crystal, space group, case, functional, remark, result
Al6Re, Cmcm, 0.2 at% Re above stoichiometry, r2SCAN + transition-state theory with r2SCAN vibrations, this method missed its lab check on diffusion in compounds; a lower path may exist, "E_a of Re net-transport diffusivity (not tracer) at 300 °C, ∥ c 2.75 eV; log₁₀ of the c-axis Re diffusivity for net mass transport (not the tracer diffusivity) in cm²/s at 100 °C -38.8; log₁₀ of the c-axis Re diffusivity for net mass transport (not the tracer diffusivity) in cm²/s at 300 °C -25.9; log₁₀ of the c-axis Re diffusivity for net mass transport (not the tracer diffusivity) in cm²/s at 400 °C -22.3; pre-exponential factor of the net-transport (non-tracer) diffusion coefficient of Re along the c axis 0.02 cm²/s; activation volume for net-transport (non-tracer) diffusion of Re along the c axis -0.39 atomic volumes"
"hydroxylated monoclinic HfO2(-111), with 2.3 terminal OH and 2.3 bridging OH per nm²", -, "band of the skeletal bend at S bonded to C and three O (the lower in wavenumber of 2 such; 2 modes per cell) at the reacting site after the step OH* + MeSO3H → O3SMe* + H2O, 1.3 nm² cell", DFT-PBEsol, not checked against measurements; the product may have lower forms, infrared band strength per cell for out-of-plane polarisation 2.1 km/mol
Ge(111)–Cl (one Cl per surface Ge) after uptake of 21.7 O per nm², -, "reaction H2O(g) → O(surface) + H2(g), surface unit cell of 1.25 nm²", rev-vdW-DF2//r2SCAN+rVV10, "r2SCAN+rVV10 missed its lab check on metals; a rebuilt layer, which a real surface needn't reach", "integral reaction energy at this coverage, averaged from zero coverage 0.05 eV"
CCHCHCHC(ads) → CHCHC(ads) + CHC(ads) on Ir(100), -, -, harmonic transition-state theory on r2SCAN+rVV10//rev-vdW-DF2, the same calculation in rev-vdW-DF2 missed its lab check on barriers, base-10 logarithm of the forward reaction rate constant in s⁻¹ at 200 °C 0.6; base-10 logarithm of the forward reaction rate constant in s⁻¹ at 300 °C 2.8; base-10 logarithm of the forward reaction rate constant in s⁻¹ at 400 °C 4.4; base-10 logarithm of the per-site reverse rate constant in s⁻¹ at 300 °C and unit coverages 1.1
ordered Hf0.5Zr0.5O2, Pc, "Al incorporated on the Hf sublattice neighboring F incorporated on the O sublattice (AlHf–FO), polar orthorhombic phase, Hf and Zr in alternate (001) planes, charge +1, spin 1/2, on the O site with 2 Hf and 1 Zr at a mean 2.11 Å, about C1 symmetry, nucleus: O with 2 Zr at 2.04 to 2.16 Å and 1 Hf at 2.05 Å, 2.7 Å from the atom with the most spin", PBEsol on HSE06 geometries, "a lower, rearranged state exists", a_iso(¹⁷O) -8.96 MHz; anisotropic ¹⁷O hyperfine coupling constant b (A∥ = a + 2b) -10.3 MHz; ¹⁷O NQCC -1.75 MHz; spin density integrated over the atom's Voronoi cell 0.064 electrons
one He atom on free-standing pristine monolayer 1H-MoTe2, -, in its well within the opening, HSE06-D3(BJ) on r2SCAN+rVV10 geometries, -, net spin magnetic moment μ_s 2 μ_B; calculated occupied–unoccupied gap at the Brillouin-zone centre (63-atom periodic sheet) 1.35 eV
amorphous indium zinc oxide with an atomic In:Zn ratio of 2:1, -, "O atom (bonded to 1 In and 2 Zn; 1.99 Å from the defect) at interstitial H (charge +1; as a hydroxyl; nearest metals Zn at 2.4 Å, Zn at 2.6 Å, In at 2.7 Å, In at 2.9 Å and In at 2.9 Å)", DFT (r2SCAN), "not checked against measurements; a learned potential made the glass; without the cell's charged background, about 0.2 eV higher per unit of positive charge; with the core hole its sign may differ", initial-state oxygen 1s core-electron binding energy minus its mean value in the film without defects -0.02 eV; initial-state chemical shift of the O 1s XPS binding energy from the same atom's defect-free value 0.27 eV
half-monolayer (2×1) phase of O in triply coordinated sites on Mo(110), -, "Mo atom (bonded to O and 4 Cl, and to O of the surface) of intact adsorbed MoOCl4, adsorption density 0.89 nm⁻²", PBEsol ΔSCF on r2SCAN+rVV10 geometries, "its lab check passed, but had no case like this; partly dissociated, with a bond stretched by over 18%; at best metastable, as a reacted form is lower; about the mean of a spin-split line; less sure for a transition metal in a compound", "Mo 3d5/2 BE (vs. E_F, one-point calibration to experiment) 228.82 eV; Mo 3d5/2 binding energy shift relative to the substrate peak 0.92 eV"